Simulation summary

the (313) twin boundary in C54 TiSi2 (with a the shortest axis and c the longest) was studied in PBEsol + Landauer transport (remark: the same calculation in r2SCAN missed its lab check on pure metals' clean boundaries), where its Sharvin-corrected specific resistance equals 1.80 fΩ m², its electron reflection coefficient R (mean) equals 53.5 % and its areal Landauer conductance equals 0.2979 ×10¹⁵ S/m².

Within rev-vdW-DF2 on r²SCAN+rVV10 geometries, the reaction Si-N + H2 → Si-H + H-N of one molecule with one Si-N bond in silicon-rich hydrogenated amorphous silicon nitride (SiN:H) with 13% H (modelled as Si52N56H16) (at one 1.79 Å bond picked for a low product, with the attacked Si bonded to 3 N and 1 Si, and the leaving N to 3 Si at angles of 111° and 128° to the bond) (remark: barely checked against measurements; the glass is a bond-switching model; probably about 0.2 eV too low, to judge by coupled cluster on molecules) is found to have a saddle-point energy (isolated molecule + pristine glass taken as zero) of 1.84 eV and a barrier height from the molecule's lowest-energy configuration adjacent to the bond of 1.67 eV.